Calculated properties

TiPtGe(110)/phosphorus pentoxide (100) heterojunction | r²SCAN+rVV10 with HSE06 band edges | valence-band edge of the film above that of the substrate: 6.71 eV | conduction-band edge of the film above that of the substrate: 0.61 eV
praseodymium scandate (100)/tetragonal barium titanate (110) heterojunction | r²SCAN+rVV10 with HSE06 band edges (remark: 4f levels left out) | valence-band edge of the film above that of the substrate: -0.19 eV | conduction-band edge of the film above that of the substrate: 2.59 eV
AgScSe2(0001)/tantalum(V) nitride (001) heterojunction | r²SCAN+rVV10 with HSE06 band edges | valence-band edge of the film above that of the substrate: 0.73 eV | conduction-band edge of the film above that of the substrate: -0.16 eV
calcium metaantimonate (10-12)/zinc germanium phosphide (100) heterojunction | r²SCAN+rVV10 with HSE06 band edges | valence-band edge of the film above that of the substrate: -3.85 eV | conduction-band edge of the film above that of the substrate: -0.91 eV
trigonal silicon nitride (10-10)/SrMg2As2(0001) heterojunction | r²SCAN+rVV10 with HSE06 band edges | valence-band edge of the film above that of the substrate: -2.03 eV | conduction-band edge of the film above that of the substrate: 2.26 eV
CZTS(100)/barium antimonate (10-12) heterojunction | r²SCAN+rVV10 with HSE06 band edges | valence-band edge of the film above that of the substrate: 3.22 eV | conduction-band edge of the film above that of the substrate: -0.31 eV
cadmium germanium arsenide (100)/aluminum arsenide (100) heterojunction, coincidence cell 2 | r²SCAN+rVV10 (remark: not checked against measurements) | valence-band edge of the film above that of the substrate: 0.55 eV | conduction-band edge of the film above that of the substrate: -1.01 eV
copper germanium sulfide (010)/copper(I) chloride (110) heterojunction | r²SCAN+rVV10 with HSE06 band edges | valence-band edge of the film above that of the substrate: 0.45 eV | conduction-band edge of the film above that of the substrate: -0.68 eV